1. Y2CoZnC [P4/mmm]: r2SCAN formation energy from the elements -0.41 eV/atom
2. Ce2Ru2Zn [Immm]: r²SCAN+rVV10 (remark: doubtful: it includes the strain energy of another functional's geometry) formation energy from the elements -0.36 eV/atom
3. SrPdCl4 [I4/mcm]: revTPSS (remark: doubtful: it includes the strain energy of another functional's geometry) formation energy from the elements -1.46 eV/atom
4. Cu3Au3Ga2 [Fmmm]: r2SCAN formation energy from the elements -0.06 eV/atom
5. GaAl3N2As2 [P3m1]: HSE06 (remark: doubtful: it includes the strain energy of another functional's geometry) formation energy from the elements -0.41 eV/atom
6. LaCuAl6 [P4/mmm]: PBEsol formation energy from the elements -0.28 eV/atom
7. SnN3Cl [P2_1/m]: WC (remark: doubtful: it includes the strain energy of another functional's geometry) formation energy from the elements -0.01 eV/atom
8. Al5Sb3O3 [Pmm2]: SCAN formation energy from the elements -1.22 eV/atom
9. BaS2 (barium disulfide) [Immm]: PBEsol formation energy from the elements -1.45 eV/atom
10. In4Al4NAs7 [R3m]: r2SCAN formation energy from the elements -0.43 eV/atom
11. AgHg2InTe4 [I-42m]: PBEsol formation energy from the elements -0.18 eV/atom
12. HgAt [F-43m]: PBEsol formation energy from the elements -0.05 eV/atom
13. Ba3S2Te [P-3m1]: PBEsol formation energy from the elements -2.01 eV/atom
14. CaNiCu2 [R3m]: r²SCAN+rVV10 formation energy from the elements -0.03 eV/atom
15. Cs4CuAg3Po4 [I-42m]: PBEsol formation energy from the elements -0.43 eV/atom
16. MgB2Se3S [Cm]: PBEsol formation energy from the elements -0.44 eV/atom
17. NiAs-type chromium(II) telluride [P6_3/mmc]: RPA@PBEsol (remark: doubtful: it includes the strain energy of another functional's geometry) formation energy from the elements -0.19 eV/atom
18. Cd4HgTe5 [R3m]: MS-B86bl (remark: doubtful: it includes the strain energy of another functional's geometry) formation energy from the elements -0.40 eV/atom
19. SrCaSb4 [P-1]: HSE06 formation energy from the elements -0.71 eV/atom
20. Ba4SbCl5 [Immm]: BLYP formation energy from the elements -2.44 eV/atom
21. Nb3Mo2Ru [P4/mmm]: LDA (remark: doubtful: it includes the strain energy of another functional's geometry) formation energy from the elements -0.17 eV/atom
22. Cs2Rb2TlBr5 [C2]: HSE06 formation energy from the elements -1.75 eV/atom
23. KCa2Cd2As3 [R-3m]: LAK (remark: doubtful: it includes the strain energy of another functional's geometry) formation energy from the elements -0.80 eV/atom
24. V2Os [P-3m1]: PET-OMat-S (machine-learned potential) formation energy from the elements -0.37 eV/atom